| crystal | space group | system | theory | remark | result |
|---|---|---|---|---|---|
| Bi3Sr2 | Pnna | DFT structure at the r2SCAN level, a axis longest and c shortest | LAK | without dispersion, so weakly bound layers or chains may lie too far apart | ballistic conductance per unit area across the (001) plane 0.224 ×10¹⁵ S/m²; ballistic conductance per unit area across the (100) plane 0.0745 ×10¹⁵ S/m²; ballistic conductance per unit area across the (010) plane 0.235 ×10¹⁵ S/m²; ballistic conductance per unit area across the (110) plane 0.217 ×10¹⁵ S/m²; ballistic conductance per unit area across the (101) plane 0.209 ×10¹⁵ S/m²; ballistic conductance per unit area across the (011) plane 0.197 ×10¹⁵ S/m² |
| dinickel silicide | Pnma | Cu atom occupying a Ni lattice site, 4c Ni position, closest atom Si at 2.32 Å | DFT-PBEsol | not checked against measurements | ΔE_f relative to the most stable Cu site (Ni-rich limit set by E_f = 0 for a native defect) 0.98 eV; ΔE_f relative to the most stable Cu site (Si-rich limit set by E_f = 0 for a native defect) 0.00 eV; defect formation energy relative to the lowest-energy Cu site, with chemical potentials halfway between their extremes 0.00 eV |
| bilayer of α-In2Se3 (fourfold side up) on α-In2Se3 (fourfold side down) with its upper layer shifted 5/12 of the cell's long diagonal from AbBcA AcBbA stacking | - | under a vertical pressure of 1 GPa, sites lettered from the bottom, anions in capitals, AbBcA BaCcB is at 1/3 | r2SCAN+rVV10 | not checked against measurements; a layer's own planes slip at some shifts, so it may keep its form only by symmetry | energy (enthalpy) relative to AbBcA BaCcB stacking 15.53 meV per unit cell; vertical distance between the nearest atomic planes of adjacent layers 2.940 Å; out-of-plane potential difference (top minus bottom, in vacuum) 34.0 mV |
| amorphous TiO2 with 4.1 OH per nm² | - | reaction OH* + Hacac → acac* + H2O (Hacac = acetylacetone (enol)), 1.46 nm² cell, gas at 10 Pa | transition-state theory on ωB97M-V//r2SCAN+rVV10 | r2SCAN+rVV10 missed its lab check on sticking probabilities; one patch of a glass that a learned potential made; with estimated vibrations | log10 of the net rate per site in s⁻¹ at 150 °C, ignoring competing reactions 2.1; log10 of the net rate per site in s⁻¹ at 250 °C, ignoring competing reactions 2.2; log10 of the net rate per site in s⁻¹ at 350 °C, ignoring competing reactions 2.1; log10 of the net rate per site in s⁻¹ at 450 °C, ignoring competing reactions 2.1 |
| decomposition of adsorbed SiH2OC(CH3)(CHC(CH3)(O)) to adsorbed acetylacetonate and adsorbed SiH2 on the silicon-terminated (111) surface of NiSi2 | - | acac: acetylacetonate | RPBE//rev-vdW-DF2 | - | E_a from the adsorbed reactant 0.76 eV |
| TiN(100), N/Ti-terminated: C2H6* → 2 CH3* | - | - | r2SCAN+rVV10//rev-vdW-DF2 | not checked against measurements | reaction energy for separately adsorbed reactants and products 0.50 eV |
| Al7GaN8 | Cm | W interstitial, alloy with ordered site occupancies | DFT-HSE06 | - | W–N nearest-neighbour bond length for charge -2 2.25 Å |
| amorphous form of InGaZnO4 | - | metal atom (of those within 4 Å) whose 1s level changes most at an O vacancy (charge +2) | r2SCAN ΔSCF | not checked against measurements; a learned potential made the glass; without the cell's charged background, about 0.2 eV higher per unit of positive charge; some sites include a lasting rearrangement of the glass | Ga 2p XPS binding-energy shift from the element's average in the defect-free film (mean over 11 Ga-occupied sites) 0.49 eV; Ga 2p BE shift vs. the defect-free film's Ga mean (lowest of 11 Ga sites) -0.11 eV; Ga 2p core-level shift (CLS) from the mean Ga 2p BE of the defect-free film, maximum across the 11 sites that are Ga 0.87 eV; In 3d XPS binding-energy shift from the element's average in the defect-free film (mean over 21 In-occupied sites) 0.41 eV; In 3d BE shift vs. the defect-free film's In mean (lowest of 21 In sites) -0.17 eV; In 3d core-level shift (CLS) from the mean In 3d BE of the defect-free film, maximum across the 21 sites that are In 0.84 eV |
| clean Ru(0001) | - | reaction [C2H2N3]H* + Ru(EtCp)2 → [C2H2N3]Ru(EtCp)* + EtCpH (Ru(EtCp)2 = bis(ethylcyclopentadienyl)ruthenium) at a full inhibitor layer of 1,2,4-triazole (bound by triazole → C2H3N3*; 3.8 per nm²), A = 1.57 nm² per cell | rev-vdW-DF2//r2SCAN+rVV10 | not checked against measurements | apparent activation energy relative to the separated reactants 1.86 eV; transition-state energy relative to the adsorbed state 2.57 eV; reaction energy from the separated reactants to the adsorbed products 1.66 eV; reaction energy including product desorption, relative to the separated reactants 2.91 eV |
| freestanding ZrO2 membrane with (001) faces and 5 cation layers, derived from the polar oIII polymorph (Pca2_1) | - | polar along c, both faces bare and identified by their as-cleaved polarity | HSE06 on r2SCAN+rVV10 geometries | not checked against measurements; the film left that phase as it relaxed, and what it became depends on the search; the k-mesh can miss a band edge | ionization potential of the positively poled surface 7.68 eV; ionization energy (IE) at the face with negative polarization charge 7.97 eV; electron affinity χ of the positively poled surface 3.02 eV; electron affinity (EA) on the face with negative polarisation charge 3.30 eV; calculated VBM–CBM gap (counting any surface states) 4.67 eV |
| gas-phase dissociation SiMeCl2 → SiMeCl + Cl | - | - | CCSD(T)//ωB97X-D3(BJ) | not checked against measurements | bond strength (BDE, 0 K) 3.29 eV |
| ZrO2, polar orthorhombic Pca21 structure, O sublattice 1.56% vacant with no charge compensation | - | Zr32O63 cell at zero stress, coherent polarization reversal along the Pbcm pathway, O ions moving across the cation planes | DFT-r2SCAN | not checked against measurements | activation barrier for ferroelectric switching 134.3 meV per formula unit; energy of the switched state relative to the initial state, with the dopant sites unchanged 0.0 meV per formula unit; P_s = ΔP/2 along the c axis 67.1 μC/cm² |
| gas-phase dissociative ionization e⁻ + V(O)Me2 → V(O)Me⁺ + CH3 + 2 e⁻ | - | - | B2GP-PLYP-D3(BJ)//ωB97X-D3(BJ) | not checked against measurements | thermodynamic threshold energy at 0 K 10.12 eV |
| gaseous RuHF2 | - | name: difluorohydridoruthenium | CCSD(T)//ωB97X-D3(BJ) | not checked against measurements | first vertical ionization energy 10.71 eV; IP_ad 10.65 eV; VEA 1.89 eV; adiabatic electron affinity 2.00 eV; vertical electron detachment energy of the anion 2.12 eV |
| antipolar o-ZrO2 (Pbca) with Sn substituted at 37.5% of the cation sites | - | zero pressure, one Zr20Sn12O64 SQS | r2SCAN+rVV10 | - | average QTAIM atomic charge of Sn 2.60 e; average QTAIM atomic charge of Zr 2.69 e; average QTAIM atomic charge of O -1.33 e |
| atomic Cl adsorbed on GaN(10-10), with one F on each top Ga and one H on each top N | - | adsorbate density 1.01 nm^-2 | r2SCAN+rVV10 | - | Bader net charge on the adsorbed molecule or its fragments -0.05 e; E_vac(after adsorption) − E_vac(before adsorption) 0.02 eV; absolute Hirshfeld spin moment of the adsorbate 0.88 μB |